Relaxed structures from a DFT study of one CO2 molecule in amorphous GeS2

They can include metastable forms, forms that only their symmetry keeps from distorting, and reference structures, such as a clean host or a free molecule. Many lattices were held, and may come from another functional. Learned potentials proposed many of the starting structures, and made any amorphous part.

A cell of the film with one added CO2 (1 C, 34 Ge, 2 O and 68 S atoms), relaxed in r2SCAN+rVV10:
105
Lattice="14.2272 -0.506 -0.2694 -0.4962 14.2241 -0.0402 -0.2698 -0.0432 13.937" pbc="T T T"
Ge 9.874 1.619 0.053
Ge 12.778 3.232 0.176
Ge 2.52 8.922 0.192
Ge 6.81 1.458 0.327
S 8.615 10.044 0.717
S 13.541 1.209 0.765
S 4.724 1.493 1.009
S -0.079 5.409 1.081
S 8.669 6.29 1.137
S 11.871 8.587 1.288
S 10.903 3.313 1.363
Ge 11.024 6.08 1.522
S 5.754 8.112 1.53
S 5.558 11.877 1.62
S 8.347 1.065 1.785
Ge 7.988 8.209 1.885
S 5.4 4.926 2.019
S -0.325 12.184 2.122
S 2.7 9.486 2.373
Ge 4.906 9.904 2.473
Ge 4.507 3.002 2.643
S 2.299 2.68 2.733
Ge 12.568 10.2 2.774
S 2.058 6.297 3.622
S 10.704 10.961 3.713
Ge 1.186 11.422 3.737
S 11.397 6.214 3.836
Ge 5.966 12.282 3.76
S 12.017 0.204 3.915
S 13.574 3.478 3.875
S 8.112 12.749 3.973
Ge 6.179 4.927 4.136
S 8.329 8.476 4.062
Ge 1.563 4.194 4.181
S 8.361 4.69 4.427
S -0.254 9.683 4.384
S 4.663 13.923 4.467
S 5.459 2.883 4.644
S 5.37 10.302 4.608
Ge 9.448 6.639 4.686
Ge 11.421 12.548 5.093
Ge 13.098 1.725 5.167
S 5.376 6.611 5.366
Ge 3.181 6.242 5.547
S 13.379 11.985 6.019
S 8.296 1.331 6.1
Ge 8.146 13.34 6.109
S 2.479 4.224 6.222
S 0.739 1.378 6.344
S 11.512 2.395 6.571
Ge 4.808 13.479 6.642
S 9.536 7.407 6.814
S 2.497 7.922 6.869
S 2.92 12.343 6.873
S 10.101 12.688 6.922
S 13.079 5.841 6.955
S 13.571 13.668 7.193
S 6.585 12.267 7.277
S 6.983 4.105 7.622
Ge 7.152 1.902 7.905
Ge 12.443 3.912 7.901
S 5.085 1.031 7.985
Ge 11.248 6.606 7.985
S 5.749 8.427 8.251
Ge 3.765 7.547 8.658
S 3.774 5.355 9.021
S 10.737 4.711 9.095
S 0.778 11.026 9.057
Ge 2.641 12.247 9.066
S -0.167 3.294 9.23
S 12.048 8.225 9.347
S 8.662 9.253 9.406
Ge 5.861 4.709 9.457
S 8.391 1.443 9.734
S 2.545 -0.037 10.019
S 4.57 11.621 10.025
Ge 6.902 8.105 10.122
S 2.665 8.416 10.389
S 5.102 2.982 10.667
S 7.235 5.958 10.697
Ge 10.383 8.752 10.724
O 8.06 12.254 10.908
S 0.282 11.155 11.043
S 13.374 -0.159 11.173
Ge 6.905 1.876 11.31
Ge -0.277 4.031 11.307
S 0.07 6.212 11.25
Ge 4.113 9.837 11.255
Ge 0.532 13.357 11.383
S 11.941 3.166 11.96
S 6.044 9.019 11.961
S 10.982 10.476 12.045
C 8.414 12.492 11.995
S 9.79 7.358 12.366
S 6.275 0.082 12.455
S 1.367 3.073 12.455
S 7.648 3.091 13.088
O 8.768 12.738 13.084
Ge 0.241 1.256 13.172
S 3.274 10.602 13.171
Ge 0.564 6.593 13.368
S 1.197 13.83 13.468
S 0.1 8.764 13.639
Ge 10.139 9.178 13.662
S 2.777 6.744 13.776

A cell of the film with one added CO2 (1 C, 34 Ge, 2 O and 68 S atoms), relaxed in r2SCAN+rVV10:
105
Lattice="14.2272 -0.506 -0.2694 -0.4962 14.2241 -0.0402 -0.2698 -0.0432 13.937" pbc="T T T"
Ge 10.384 9.182 -0.202
Ge 9.924 1.514 0.098
Ge 12.795 3.202 0.196
Ge 2.475 8.91 0.171
Ge 6.862 1.475 0.271
S 13.622 1.208 0.803
S 8.604 10.056 0.765
S 4.754 1.571 0.889
S -0.108 5.422 1.085
S 8.675 6.332 1.211
S 11.861 8.534 1.342
S 10.918 3.242 1.37
Ge 11.016 6.082 1.639
S 5.742 8.117 1.561
S 5.454 11.879 1.591
S 8.323 1.099 1.807
S 5.421 4.961 1.993
Ge 7.966 8.241 1.963
S -0.31 12.124 2.031
S 2.649 9.45 2.362
Ge 4.849 9.904 2.465
Ge 4.533 3.024 2.577
S 2.328 2.683 2.692
Ge 12.583 10.196 2.765
S 2.092 6.283 3.615
S 10.709 11.005 3.643
Ge 1.22 11.421 3.662
Ge 5.888 12.295 3.721
S 12.032 0.245 3.882
S 13.608 3.503 3.888
S 11.387 6.242 3.95
S 8.044 12.72 3.902
Ge 6.188 4.933 4.112
S 8.315 8.511 4.14
Ge 1.602 4.179 4.167
S 8.365 4.708 4.44
S -0.243 9.735 4.413
S 4.599 13.943 4.433
S 5.479 2.876 4.578
S 5.302 10.323 4.596
Ge 9.421 6.662 4.767
Ge 11.418 12.58 5.037
Ge 13.097 1.75 5.169
S 5.395 6.605 5.364
Ge 3.208 6.222 5.544
S 8.255 1.353 6.011
S 13.344 12.009 6.019
Ge 8.086 13.365 6.017
S 2.524 4.193 6.206
S 0.712 1.391 6.38
S 11.494 2.416 6.557
Ge 4.755 13.504 6.61
S 10.037 12.711 6.816
S 9.49 7.393 6.911
S 2.504 7.885 6.87
S 2.886 12.344 6.858
S 13.057 5.848 7.032
S 6.546 12.301 7.222
S 13.507 13.683 7.208
S 6.985 4.114 7.596
Ge 7.133 1.908 7.839
S 5.052 1.069 7.934
Ge 12.425 3.895 7.931
Ge 11.214 6.582 8.063
S 5.752 8.423 8.257
Ge 3.77 7.529 8.663
S 10.712 4.664 9.136
S 3.802 5.344 9.072
S 0.732 11.067 9.078
Ge 2.624 12.243 9.052
S -0.182 3.259 9.238
S 12.017 8.193 9.426
O 11.603 11.775 9.402
Ge 5.901 4.7 9.459
S 8.633 9.36 9.522
S 8.4 1.376 9.619
C 10.707 12.421 9.794
S 2.58 -0.027 10.008
S 4.547 11.591 10.015
Ge 6.894 8.108 10.137
O 9.809 13.057 10.182
S 2.612 8.422 10.345
S 7.318 5.962 10.645
S 5.181 2.967 10.685
Ge 10.365 8.759 10.799
S 0.332 11.177 11.084
S 13.465 -0.114 11.229
S 0.033 6.188 11.241
Ge 4.069 9.811 11.244
Ge 6.996 1.827 11.259
Ge -0.268 4.002 11.316
Ge 0.6 13.376 11.411
S 11.963 3.101 11.981
S 5.957 8.926 11.979
S 11.013 10.434 12.163
S 6.414 0.038 12.436
S 9.744 7.345 12.418
S 1.417 3.12 12.472
S 7.794 3.039 13.018
Ge 0.346 1.285 13.222
S 3.247 10.583 13.167
Ge 0.535 6.576 13.354
S 1.301 13.854 13.487
S 0.059 8.747 13.611
S 2.75 6.739 13.754

A cell of the film with one added CO2 (1 C, 34 Ge, 2 O and 68 S atoms), relaxed in r2SCAN+rVV10:
105
Lattice="14.2272 -0.506 -0.2694 -0.4962 14.2241 -0.0402 -0.2698 -0.0432 13.937" pbc="T T T"
Ge 9.869 1.686 0.047
Ge 12.786 3.237 0.192
Ge 2.511 8.924 0.199
Ge 6.808 1.432 0.32
O 10.706 12.749 0.429
S 8.621 10.003 0.686
S 13.549 1.219 0.788
S 4.728 1.477 1.02
S -0.073 5.417 1.09
S 8.678 6.281 1.171
S 11.882 8.566 1.343
S 10.909 3.328 1.385
S 5.757 8.105 1.55
Ge 11.032 6.082 1.573
S 5.555 11.867 1.624
S 8.363 1.039 1.766
Ge 7.99 8.201 1.906
S 5.404 4.918 2.021
S -0.315 12.188 2.117
S 2.694 9.482 2.382
Ge 4.9 9.899 2.485
Ge 4.513 2.993 2.648
S 2.305 2.676 2.743
Ge 12.577 10.22 2.788
S 2.072 6.292 3.629
S 10.709 10.967 3.725
Ge 1.2 11.442 3.734
Ge 5.957 12.281 3.763
S 12.027 0.21 3.912
S 13.584 3.487 3.89
S 11.394 6.211 3.891
S 8.104 12.742 3.971
Ge 6.181 4.923 4.139
S 8.338 8.489 4.079
Ge 1.575 4.191 4.194
S 8.361 4.693 4.437
S -0.242 9.715 4.406
S 4.654 13.923 4.468
S 5.464 2.879 4.649
S 5.361 10.304 4.619
Ge 9.437 6.644 4.718
Ge 11.424 12.56 5.096
Ge 13.098 1.728 5.174
S 5.386 6.608 5.373
Ge 3.193 6.239 5.555
S 13.378 11.998 6.032
S 8.287 1.33 6.093
Ge 8.142 13.341 6.104
S 2.492 4.222 6.234
S 0.737 1.388 6.36
S 11.507 2.389 6.576
Ge 4.8 13.483 6.645
S 9.51 7.398 6.854
S 2.505 7.919 6.872
S 2.915 12.347 6.882
S 10.098 12.7 6.921
S 13.066 5.831 6.974
S 13.562 13.68 7.207
S 6.58 12.267 7.27
S 6.997 4.099 7.627
Ge 7.155 1.897 7.908
Ge 12.436 3.897 7.916
S 5.083 1.035 7.987
Ge 11.23 6.585 8.004
S 5.756 8.437 8.264
Ge 3.77 7.554 8.664
S 3.795 5.364 9.045
S 10.726 4.688 9.111
S 0.766 11.041 9.058
Ge 2.635 12.252 9.075
S -0.172 3.283 9.244
S 12.032 8.206 9.354
Ge 5.884 4.713 9.464
S 8.64 9.333 9.498
S 8.391 1.401 9.728
S 2.541 -0.033 10.032
S 4.561 11.615 10.036
Ge 6.896 8.111 10.143
S 2.636 8.43 10.371
S 5.126 2.987 10.676
S 7.293 5.963 10.668
Ge 10.385 8.731 10.748
S 0.269 11.161 11.043
S 13.363 -0.156 11.198
Ge 6.918 1.852 11.311
Ge -0.278 4.028 11.319
S 0.069 6.207 11.255
Ge 4.089 9.83 11.261
Ge 0.523 13.361 11.393
S 11.943 3.163 11.978
S 5.987 8.96 11.985
S 11.081 10.399 12.085
S 9.808 7.318 12.381
S 6.285 0.064 12.452
S 1.368 3.071 12.466
O 8.781 12.787 12.714
S 7.641 3.088 13.096
Ge 0.241 1.257 13.193
S 3.257 10.606 13.176
Ge 0.564 6.594 13.37
C 9.611 12.742 13.535
S 1.195 13.828 13.479
S 0.093 8.762 13.642
Ge 10.176 9.127 13.686
S 2.778 6.75 13.774

A cell of the film with one added CO2 (1 C, 34 Ge, 2 O and 68 S atoms), relaxed in r2SCAN+rVV10:
105
Lattice="14.2272 -0.506 -0.2694 -0.4962 14.2241 -0.0402 -0.2698 -0.0432 13.937" pbc="T T T"
Ge 9.947 1.623 0.087
Ge 12.809 3.257 0.125
Ge 6.915 1.413 0.334
Ge 2.616 8.807 0.298
C 0.314 11.751 0.376
S 13.603 1.232 0.664
S 8.55 10.13 0.697
S 4.816 1.44 0.969
S 8.794 6.344 1.036
O 1.288 11.512 0.976
S -0.013 5.364 1.067
S 11.888 8.885 1.178
S 10.95 3.402 1.311
Ge 11.142 6.223 1.428
S 5.818 8.039 1.491
S 5.532 11.775 1.645
S 8.429 1.116 1.839
Ge 8.027 8.221 1.809
S 5.413 4.888 1.987
S 2.792 9.298 2.472
Ge 4.945 9.779 2.515
S 13.29 12.239 2.475
Ge 4.562 2.941 2.606
S 2.357 2.565 2.712
Ge 12.311 10.319 2.91
S 2.082 6.163 3.615
S 11.453 6.339 3.747
Ge 5.938 12.21 3.771
S 13.593 3.38 3.857
S 8.303 8.433 3.997
S 8.068 12.747 3.987
S 11.735 0.221 4.104
Ge 6.23 4.876 4.089
Ge 0.744 11.881 4.116
Ge 1.597 4.06 4.175
S 10.532 10.755 4.16
S -0.293 9.804 4.265
S 8.424 4.67 4.353
S 4.597 13.841 4.449
S 5.545 2.816 4.588
Ge 9.482 6.637 4.614
S 5.428 10.22 4.644
Ge 12.982 1.726 5.224
S 5.401 6.527 5.349
Ge 11.291 12.532 5.257
Ge 3.215 6.112 5.536
S 8.272 1.298 6.072
Ge 8.093 13.315 6.129
S 2.539 4.079 6.203
S 13.269 11.96 6.179
S 0.627 1.341 6.36
S 11.439 2.537 6.596
Ge 4.762 13.426 6.623
S 9.483 7.417 6.741
S 13.042 5.982 6.903
S 2.47 7.754 6.87
S 2.948 12.186 6.876
S 9.997 12.698 7.083
S 6.538 12.235 7.281
S 13.535 13.672 7.298
S 6.975 4.043 7.627
S 5.054 0.998 7.941
Ge 7.134 1.843 7.88
Ge 12.427 4.062 7.875
Ge 11.221 6.744 7.951
S 5.693 8.309 8.226
Ge 3.729 7.418 8.672
S 10.768 4.87 9.125
S 3.778 5.235 9.104
S 0.794 11.002 9.098
Ge 2.692 12.158 9.069
S -0.151 3.453 9.155
S 11.978 8.428 9.256
S 8.547 9.247 9.3
Ge 5.884 4.615 9.491
S 8.41 1.322 9.667
S 2.639 -0.053 9.878
Ge 6.876 8.011 10.078
S 4.585 11.535 10.088
S 2.629 8.352 10.366
Ge 10.29 8.909 10.635
S 5.175 2.869 10.71
S 7.308 5.883 10.653
S 13.465 -0.026 11.065
S 0.25 11.264 11.055
Ge -0.308 4.165 11.234
Ge 7.004 1.767 11.309
S -0.063 6.353 11.269
Ge 4.114 9.713 11.273
Ge 0.608 13.477 11.281
S 11.946 3.185 11.911
S 6.031 8.85 11.947
S 10.694 10.716 11.898
S 9.828 7.505 12.308
S 1.385 3.265 12.354
S 6.498 -0.032 12.503
Ge 0.323 1.413 13.053
S 7.748 3.033 13.059
S 3.314 10.483 13.187
S 1.911 -0.106 13.321
Ge 0.62 6.554 13.359
O 13.311 11.392 13.403
Ge 10.068 9.372 13.568
S 2.835 6.643 13.706
S 0.181 8.685 13.769

A cell of the film with one added CO2 (1 C, 34 Ge, 2 O and 68 S atoms), relaxed in r2SCAN+rVV10:
105
Lattice="14.2272 -0.506 -0.2694 -0.4962 14.2241 -0.0402 -0.2698 -0.0432 13.937" pbc="T T T"
C 12.631 11.959 -0.132
Ge 10.063 1.572 0.133
Ge 12.871 3.29 0.17
Ge 2.552 8.926 0.155
Ge 7.016 1.429 0.328
O 11.701 12.469 0.364
S 8.527 10.13 0.742
S 13.714 1.307 0.774
S 4.903 1.488 0.919
S -0.011 5.476 1.068
S 8.733 6.378 1.098
S 11.918 8.832 1.123
S 11.006 3.373 1.351
Ge 11.104 6.235 1.435
S 5.745 8.092 1.541
S 5.519 11.846 1.637
S 8.495 1.112 1.86
Ge 7.974 8.252 1.883
S 5.491 4.917 1.985
S 2.69 9.439 2.355
Ge 4.885 9.871 2.495
Ge 4.644 2.963 2.579
S 2.44 2.599 2.672
S -0.124 12.229 2.74
Ge 12.615 10.159 2.913
S 2.174 6.188 3.617
S 11.46 6.338 3.745
Ge 5.961 12.242 3.77
S 13.694 3.396 3.885
S 10.742 10.871 3.861
S 12.083 0.128 3.965
S 8.117 12.675 3.964
Ge 6.276 4.895 4.098
S 8.313 8.471 4.062
Ge 1.274 10.992 4.118
Ge 1.688 4.077 4.153
S 8.461 4.683 4.382
S -0.337 9.327 4.377
S 4.657 13.889 4.462
S 5.605 2.827 4.572
Ge 9.501 6.657 4.627
S 5.357 10.266 4.627
Ge 13.166 1.668 5.197
Ge 11.45 12.505 5.191
S 5.457 6.537 5.376
Ge 3.276 6.113 5.552
S 8.321 1.294 6.051
Ge 8.153 13.305 6.089
S 2.618 4.069 6.189
S 13.334 11.916 6.237
S 0.769 1.295 6.429
S 11.555 2.414 6.538
Ge 4.82 13.463 6.639
S 9.567 7.41 6.76
S 13.097 5.882 6.939
S 2.488 7.731 6.891
S 2.943 12.329 6.902
S 10.08 12.681 6.97
S 6.59 12.237 7.256
S 13.548 13.649 7.32
S 7.022 4.06 7.646
Ge 7.212 1.855 7.88
Ge 12.473 3.941 7.872
S 5.133 1.019 7.975
Ge 11.261 6.634 7.969
S 5.701 8.281 8.247
Ge 3.737 7.402 8.7
S 10.766 4.729 9.072
S 3.792 5.22 9.147
S 0.843 11.06 9.107
Ge 2.725 12.241 9.099
S -0.13 3.327 9.197
S 11.995 8.288 9.336
S 8.554 9.18 9.29
Ge 5.909 4.601 9.509
S 8.499 1.325 9.654
S 2.68 -0.028 10.041
S 4.652 11.555 10.016
Ge 6.871 7.996 10.108
S 2.644 8.393 10.369
Ge 10.266 8.805 10.645
S 5.25 2.845 10.736
S 7.287 5.878 10.714
S 0.295 11.231 11.072
S 13.519 -0.067 11.222
S 0.055 6.27 11.213
Ge 4.137 9.777 11.233
Ge 7.104 1.764 11.308
Ge -0.226 4.084 11.267
Ge 0.66 13.421 11.427
S 10.55 10.658 11.87
S 12.02 3.176 11.958
S 6.027 8.89 11.957
S 1.477 3.215 12.405
S 9.757 7.453 12.35
S 6.602 -0.034 12.506
S 7.878 3.019 13.047
S 3.32 10.595 13.138
Ge 0.423 1.385 13.178
Ge 0.615 6.615 13.32
O 13.281 11.387 13.319
S 1.408 13.993 13.47
S 0.141 8.776 13.583
Ge 10.015 9.329 13.594
S 2.826 6.752 13.723

A cell of the film with one added CO2 (1 C, 34 Ge, 2 O and 68 S atoms), relaxed in r2SCAN+rVV10:
105
Lattice="14.2272 -0.506 -0.2694 -0.4962 14.2241 -0.0402 -0.2698 -0.0432 13.937" pbc="T T T"
C 12.553 12.017 -0.096
Ge 10.05 1.566 0.124
Ge 12.867 3.284 0.174
Ge 2.574 8.921 0.173
Ge 7.005 1.414 0.326
O 11.603 12.461 0.426
S 8.539 10.124 0.738
S 13.72 1.3 0.764
S 4.896 1.475 0.931
S -0.02 5.471 1.087
S 8.739 6.37 1.093
S 11.925 8.818 1.124
S 11 3.359 1.354
Ge 11.107 6.221 1.431
S 5.759 8.083 1.545
S 5.548 11.836 1.639
S 8.489 1.09 1.852
Ge 7.987 8.247 1.878
S 5.489 4.907 1.982
S 2.716 9.437 2.371
Ge 4.91 9.865 2.503
Ge 4.642 2.955 2.585
S 2.439 2.593 2.683
S -0.11 12.209 2.727
Ge 12.628 10.144 2.911
S 2.176 6.186 3.622
S 11.467 6.327 3.74
Ge 5.989 12.239 3.77
S 13.699 3.393 3.898
S 10.759 10.864 3.865
S 12.104 0.124 3.973
S 8.143 12.678 3.971
Ge 6.279 4.893 4.093
S 8.331 8.471 4.056
Ge 1.278 10.989 4.13
Ge 1.693 4.075 4.163
S 8.465 4.681 4.377
S -0.326 9.318 4.383
S 4.677 13.881 4.461
S 5.609 2.825 4.576
Ge 9.509 6.652 4.625
S 5.387 10.265 4.633
Ge 13.181 1.663 5.211
Ge 11.469 12.498 5.193
S 5.464 6.538 5.37
Ge 3.282 6.116 5.554
S 8.336 1.294 6.056
Ge 8.171 13.304 6.098
S 2.628 4.072 6.196
S 13.356 11.909 6.236
S 0.786 1.292 6.442
S 11.571 2.404 6.557
Ge 4.836 13.456 6.638
S 9.566 7.404 6.757
S 13.097 5.885 6.927
S 2.496 7.737 6.891
S 2.963 12.312 6.904
S 10.1 12.677 6.976
S 6.608 12.236 7.263
S 13.568 13.639 7.324
S 7.023 4.06 7.643
Ge 7.218 1.856 7.88
Ge 12.483 3.947 7.875
S 5.142 1.014 7.969
Ge 11.267 6.637 7.963
S 5.706 8.281 8.251
Ge 3.74 7.406 8.704
S 10.777 4.735 9.075
S 3.791 5.223 9.144
S 0.853 11.059 9.123
Ge 2.737 12.238 9.102
S -0.106 3.362 9.207
S 12.002 8.293 9.326
S 8.565 9.167 9.288
Ge 5.907 4.601 9.505
S 8.5 1.332 9.659
S 2.696 -0.024 10.027
S 4.662 11.554 10.027
Ge 6.878 7.991 10.109
S 2.653 8.39 10.381
Ge 10.276 8.797 10.643
S 5.243 2.845 10.729
S 7.283 5.873 10.718
S 0.306 11.25 11.087
S 13.54 -0.032 11.196
S 0.028 6.303 11.245
Ge 4.15 9.774 11.241
Ge 7.096 1.765 11.308
Ge -0.227 4.113 11.277
Ge 0.671 13.443 11.416
S 10.56 10.648 11.87
S 12.02 3.179 11.96
S 6.044 8.892 11.959
S 9.772 7.441 12.347
S 1.48 3.25 12.415
S 6.59 -0.038 12.498
S 7.863 3.014 13.054
S 3.338 10.59 13.149
Ge 0.435 1.406 13.165
O 13.225 11.511 13.331
Ge 0.607 6.626 13.351
S 1.425 14.017 13.453
S 0.157 8.793 13.621
Ge 10.026 9.317 13.592
S 2.823 6.743 13.737

A cell of the film with one added CO2 (1 C, 34 Ge, 2 O and 68 S atoms), relaxed in r2SCAN+rVV10:
105
Lattice="14.2272 -0.506 -0.2694 -0.4962 14.2241 -0.0402 -0.2698 -0.0432 13.937" pbc="T T T"
Ge 9.938 1.603 0.098
Ge 12.763 3.267 0.077
Ge 2.582 8.725 0.156
Ge 6.9 1.39 0.337
O 0.834 11.359 0.51
S 13.533 1.244 0.66
S 8.613 10.122 0.712
S 4.8 1.406 0.971
S -0.016 5.352 0.955
S 8.82 6.358 1.079
S 12.007 8.892 1.219
C 1.529 11.946 1.243
S 10.915 3.429 1.278
S 5.826 8.01 1.447
Ge 11.159 6.242 1.506
S 5.538 11.717 1.603
S 8.413 1.097 1.845
Ge 8.025 8.235 1.827
S 5.403 4.856 1.968
O 2.247 12.508 1.978
S 2.717 9.25 2.319
S 13.28 12.4 2.334
Ge 4.877 9.731 2.437
Ge 4.539 2.916 2.597
S 2.332 2.539 2.699
Ge 12.43 10.446 2.849
S 2.062 6.146 3.567
Ge 5.836 12.15 3.747
S 13.553 3.396 3.773
S 11.426 6.376 3.821
S 8.249 8.456 4.024
S 10.572 10.78 4.039
S 7.977 12.635 3.984
S 11.606 0.243 4.058
Ge 1.56 4.05 4.139
Ge 6.219 4.854 4.071
S -0.144 10.123 4.31
Ge 0.588 12.372 4.315
S 8.413 4.684 4.367
S 4.524 13.811 4.42
S 5.521 2.8 4.58
Ge 9.438 6.67 4.649
S 5.256 10.168 4.591
Ge 12.87 1.768 5.136
Ge 11.177 12.556 5.21
S 5.379 6.505 5.318
Ge 3.193 6.099 5.49
S 8.199 1.239 6.051
Ge 7.987 13.255 6.109
S 2.488 4.081 6.174
S 13.145 12.028 6.189
S 0.506 1.384 6.288
S 11.323 2.605 6.484
Ge 4.671 13.405 6.599
S 9.466 7.458 6.775
S 2.492 7.761 6.822
S 13.034 5.974 6.937
S 2.846 12.177 6.861
S 9.898 12.641 7.044
S 13.9 -0.45 7.319
S 6.428 12.192 7.266
S 6.982 3.999 7.616
Ge 12.347 4.043 7.831
S 4.984 0.982 7.919
Ge 7.079 1.795 7.869
Ge 11.203 6.747 7.967
S 5.742 8.322 8.19
Ge 3.768 7.424 8.61
S 13.923 2.807 8.817
S 10.707 4.859 9.098
S 3.804 5.245 9.058
Ge 2.597 12.156 9.056
S 0.694 11.002 9.156
S 12.002 8.4 9.288
S 8.591 9.294 9.375
Ge 5.9 4.608 9.47
S 8.354 1.254 9.652
S 2.548 -0.061 9.882
S 4.519 11.563 10.047
Ge 6.904 8.018 10.058
S 2.629 8.359 10.279
S 7.336 5.884 10.617
S 5.164 2.876 10.698
Ge 10.346 8.907 10.693
Ge 13.845 3.565 10.883
S 13.38 -0.142 11.104
S -0.043 6.242 11.106
Ge 4.103 9.715 11.202
S 0.337 11.206 11.166
Ge 6.973 1.742 11.305
Ge 0.572 13.431 11.33
S 11.878 3.163 11.871
S 6.008 8.849 11.904
S 10.845 10.686 11.979
S 1.309 3.178 12.271
S 9.879 7.494 12.356
S 6.463 -0.053 12.504
Ge 0.233 1.373 13.053
S 7.734 3.002 13.052
Ge 0.611 6.484 13.2
S 3.34 10.42 13.154
S 1.858 -0.097 13.338
S 0.165 8.616 13.549
S 2.825 6.566 13.583
Ge 10.159 9.344 13.633

A cell of the film with one added CO2 (1 C, 34 Ge, 2 O and 68 S atoms), relaxed in r2SCAN+rVV10:
105
Lattice="13.929 0.1517 0.3745 0.147 13.489 0.2666 0.3714 0.2651 14.7419" pbc="T T T"
S 8.169 0.367 0.366
Ge 8.788 6.262 0.474
Ge 6.249 1.281 0.755
S 11.987 2.173 1.007
S 3.074 2.847 1.041
S 1.477 10.845 0.969
S 10.048 7.793 1.513
S 4.731 5.803 1.767
Ge 2.7 6.714 1.886
S 13.194 8.423 2.159
S 8.351 4.978 2.261
Ge 0.941 9.466 2.631
S 1.03 0.761 2.651
Ge 12.759 1.091 2.809
S 1.295 5.217 2.75
S 11.809 12.65 2.809
S 5.967 1.873 2.891
S 11.89 5.055 2.866
Ge 10.008 6.219 3.097
S 2.814 8.43 3.301
Ge 13.392 6.581 3.389
S 7.192 8.863 3.355
S 10.702 9.81 4.219
S 4.866 11.738 4.162
S 8.15 12.454 4.237
S 6.03 7.524 4.4
Ge 6.188 13.531 4.38
S 3.091 2.997 4.501
S 0.418 10.638 4.475
Ge 6.829 10.703 4.566
Ge 12.221 11.388 4.589
Ge 1.351 1.632 4.683
S 11.974 1.838 4.789
S 9.61 6.736 5.228
S 13.47 3.032 5.516
S 13.3 7.222 5.522
Ge 11.293 8.162 5.573
S 5.805 1.021 6.119
S 5.431 4.717 6.144
S 2.12 13.323 6.117
Ge 3.399 3.848 6.529
S 11.6 12.412 6.498
Ge 6.221 8.102 6.586
S 7.216 10.07 6.681
Ge 3.791 0.522 6.944
S 1.921 5.496 6.855
S 4.095 8.578 7.154
S 9.622 3.938 7.748
S 11.2 8.631 7.744
S 7.443 6.875 8.018
Ge 11.623 10.789 8.01
S 3.208 2.325 8.15
Ge 6.077 5.134 8.232
Ge 3.096 6.888 8.165
S 4.48 12.111 8.224
S 8.437 0.445 8.801
S 13.785 10.825 8.855
Ge 8.551 2.62 9.206
S 12.745 4.457 9.287
S 12.008 0.721 9.381
S 1.5 7.91 9.37
S 6.463 3.327 9.468
S 4.375 5.707 9.533
Ge 10.575 4.613 9.661
S 10.206 10.995 9.688
Ge 13.727 12.753 9.788
Ge 3.183 11.766 9.988
S 9.858 6.608 10.336
S 1.598 13.392 10.301
S 1.723 4.509 10.447
Ge 10.228 13.122 10.364
Ge 2.632 9.411 10.579
S 9.775 3.025 11.016
S 4.645 8.624 10.973
Ge 13.509 4.586 11.385
S 7.549 10.069 11.633
S 4.51 12.293 11.73
O 12.859 11.684 11.895
S 3.725 2.187 12.159
S 13.083 6.603 12.238
Ge 5.408 10.303 12.213
S 12.851 2.645 12.326
Ge 10.866 6.748 12.328
Ge 2.681 4.141 12.405
S 1.491 9.922 12.453
S 10.196 13.346 12.511
S 4.302 5.558 12.94
S 10.677 8.878 12.932
C 12.808 11.875 13.056
Ge 8.546 9.339 13.516
Ge 8.013 12.795 13.498
S 10.226 5.196 13.795
S 1.084 4.394 13.963
S 1.336 0.599 14.127
Ge 3.401 1.502 14.243
Ge 13.997 2.583 14.246
S 7.451 7.493 14.178
O 12.797 12.03 14.206
Ge 2.758 9.634 14.286
S 6.765 3.52 14.42
S 4.97 9.988 14.375
S 2.23 7.525 14.648
Ge 4.857 4.549 14.868
S 8.671 10.982 14.924
S 5.136 13.574 15.107
